Computed values

Task: estimate the MS-PBEl result for Al5AsSb4 [Imm2, #44].
Answer: calculated min. direct gap 1.277 eV

Task: estimate the hybrid DFT (HSE06) result for Au substituting for Ga in hexagonal YGaO3 [P63cm] (1 in 6).
Answer: unit-cell edge length a 6.113 Å, cell length c 11.59 Å, average distance from the dopant site to its 5 nearest neighbors 2.166 Å and volume change per atom 2.350 %

Q: What does hybrid DFT (HSE06) give for a neutral Ga vacancy in Ba2RhPdGa [P4/nmm] (30-atom cell)?
A: The electronic density of states near the Fermi level (within about 0.4 eV) is 0.390 states/eV per atom.

Q: What does DFT (PBEsol) give for a (11-20)-oriented Ti4C2SSe surface [P-6m2, #187] (4.8 Å thick film)?
A: The surface energy per unit area is 2.34 J m-2.

Task: estimate the PET-OMat-S (machine-learned potential) result for a (1 0 0)-oriented CoAl3 surface [P4_2/mnm, #136] (6.2 Å thick film).
Answer: surface energy per unit area 1.81 J m-2

Q: What does DFT (LDA) give for a (10-10)-oriented La3NiSn surface [P6_3/mmc, #194] (19.2 Å thick film)?
A: The electronic density of states near the Fermi level (within about 0.2 eV) is 1.140 states/eV per atom.

Task: estimate the DFT (r2SCAN) result for a (0001)-oriented Pd3Ag surface [P6_3/mmc, #194] (4.6 Å thick film).
Answer: E_vac − EF 5.05 eV

Task: estimate the PBEsol+SOC result for BaReF6 [R-3m, #166].
Answer: net spin moment 0.36 Bohr magnetons per atom

Q: What does vdW-DF-C09 give for a free-standing 2D crystal of Sb4S2SeTe3 [Cm, #8] (2-layer slab)?
A: The calculated min. direct gap is 0.319 eV.

Task: estimate the DFT (LDA) result for a gallium substitutional on silicon in Co3Al3Si [R-3m, #166] (sublattice concentration 1/4).
Answer: electronic density of states near the Fermi level (within about 0.4 eV) 0.609 states/eV per atom, spin polarization near the Fermi level 0.33 % and largest atomic spin magnetic moment 0.088 μB

Task: estimate the hybrid DFT (HSE06) result for the (010) surface of HgZnSSe [Pm] (10.1 Å film).
Answer: surface energy per unit area 0.20 J m-2

Task: estimate the HSE06+D3 result for a free-standing 2D crystal of TeSe2 [R-3m, #166] (1L).
Answer: cleavage energy 0.22 J m-2

Q: What does DFT (LDA) give for a zinc substitutional on silicon in Cu3Si [C2/m, #12] (sublattice concentration 1/8) (remark: doubtful: it includes the strain energy of another functional's geometry)?
A: The substitutional energy is -0.29 eV.

Q: What does r2SCAN+D3(BJ) give for a (0 0 1)-oriented Ag4Cu surface [P4/nmm, #129] (19.1 Å thick film)?
A: The E_vac − EF is 4.24 eV.

Q: What does rVV10 give for InSbS3 [C2/m]?
A: The me* is 0.42 m_e.

Q: What does rVV10 give for Sn2SSe3 [Cm, #8]?
A: The lowest ω_opt(Γ) (< 0 if imaginary) is 25.76 cm⁻¹.

Task: estimate the r2SCAN+SOC result for Ti6TaSiC4 [P-6m2, #187].
Answer: electronic density of states near the Fermi level (within about 0.4 eV) 0.443 states/eV per atom

Q: What does DFT (PBEsol) give for a (1 0 0)-oriented ThPt2 surface [I4/mmm, #139] (8.3 Å thick film)?
A: The E_vac − EF is 4.00 eV.

Q: What does N12-SX give for a (1 1 0)-oriented Cs2CrF6 surface [Fm-3m, #225] (6.3 Å thick film)?
A: The electron affinity χ is 4.94 eV.

Q: What does DFT (PBEsol) give for a slab cut parallel to the (110) plane of Ti4IrCu (~8 Å thick, outermost Cu replaced by Au)?
A: The electronic density of states near the Fermi level (within about 0.2 eV) is 1.120 states/eV per atom, the spin polarization near the Fermi level is 17.73 % and the largest atomic spin magnetic moment is 0.420 μB.

Q: What does DFT (r2SCAN) give for an oxygen substitutional on nitrogen (next to 6 Mo) in TiMo3N4 [P6_3/mmc, #194] (sublattice concentration 1/16)?
A: The unit-cell edge length a is 5.725 Å, the cell length c is 5.604 Å, the average distance from the dopant site to its 6 nearest neighbors is 2.265 Å and the volume change per atom is 0.645 %.

Task: estimate the DD-RSH-CAM result for rhodium at a substitutional site (site 3 of 3) in open-framework Si (Si24) [Cmcm, #63] (sublattice concentration 1/36) (remark: doubtful: the run may have ended in a false, metastable or unconverged electronic or spin state).
Answer: calculated HOMO-LUMO gap 0.000 eV, total magnetic moment per cell 0.500 μB and largest atomic spin magnetic moment 0.078 μB

Q: What does DD-PBE0 give for Cd2HgZnTe4 [P-42m]?
A: The calculated width of the largest electronic gap close to EF is 0.927 eV and the calculated HOMO-LUMO gap is 0.927 eV.

Q: What does DFT (r2SCAN) give for a gallium substitutional on aluminum in Y4AlS3 [Cmmm, #65] (sublattice concentration 1/4)?
A: The electronic density of states near the Fermi level (within about 0.4 eV) is 0.338 states/eV per atom.

Task: estimate the hybrid DFT (HSE06) result for a potassium substitutional on barium in BaLa2S4 [I-42d, #122] (sublattice concentration 1/4) (remark: doubtful).
Answer: total magnetic moment per cell 1 μB

Task: estimate the DFT (LDA) result for a (11-20)-oriented InGa4As2Sb3 surface [R3m, #160] (8.5 Å thick film) (remark: doubtful: it includes the strain energy of another functional's geometry).
Answer: surface energy per unit area 0.63 J m-2

Task: estimate the revTPSS result for the (001) surface of pyrite-type GeN2 [Pa-3] (9.4 Å film).
Answer: IP 4.93 eV

Q: What does DFT (r2SCAN) give for TiIr [P4/mmm, #123]?
A: The calculated band gap Eg is 0.00 eV.
When TiIr (phase not stated) is measured, the band gap is 0 eV (a metal, no gap).

Q: What does DFT (r2SCAN) give for a (0 0 1)-oriented Ni6Cu5Al surface [Immm, #71] (10.7 Å thick film)?
A: The electronic density of states near the Fermi level (within about 0.2 eV) is 0.932 states/eV per atom.

Q: What does DFT (PBEsol) give for Sc2Nb3C4 [C2/m, #12]?
A: The enthalpy of formation is -0.72 eV atom⁻¹.

Q: What does SG4 give for a (0 1 0)-oriented Lu2S2Te surface [Immm, #71] (7.8 Å thick film) (remark: doubtful: it includes the strain energy of another functional's geometry)?
A: The surface energy per unit area is 0.45 J m-2.

Q: What does hybrid DFT (HSE06) give for K2AuI2Br3 [P1, #1]?
A: The average distance from Br to the nearest atom is 2.505 Å.